DFT results

According to r2SCAN, ZnO [No. 186] (wurtzite structure, in shear on (0001) along [1-100], other stresses relaxed) has a length of the most stretched Zn–O bond at 0% shear strain of 1.982 Å, a length of the most stretched Zn–O bond at 1.4% shear strain of 1.982 Å, a length of the most stretched Zn–O bond at 3.5% shear strain of 1.982 Å, a length of the most stretched Zn–O bond at 7% shear strain of 1.983 Å, a length of the most stretched Zn–O bond at 10.5% shear strain of 1.984 Å and a length of the most stretched Zn–O bond at 14% shear strain of 1.987 Å.